According to PBE, Ga$_{2}$Al$_{2}$N$_{3}$P (Cm) (+2.4% [010] uniaxial strain) has a lattice constant a of 12.26 Å, a b lattice parameter of 3.437 Å, a unit cell dimension c of 5.754 Å, a crystallographic density D$_{x}$ of 4.073 g/cm³, an avg. NN distance r$_{NN}$ of 1.995 Å and a minimum first-shell distance around Ga of 2.011 Å. At the r2SCAN level, PdAuPb$_{4}$ (I422) (ε$_{biax}$ = -1.2% in the (001) plane) shows a lattice constant a of 7.053 Å, a unit cell dimension c of 5.978 Å, a crystallographic density D$_{x}$ of 12.64 g/cm³, an avg. NN distance r$_{NN}$ of 3.021 Å, a minimum first-shell distance around Pd of 2.989 Å and a maximum first-shell bond length around palladium of 3.036 Å.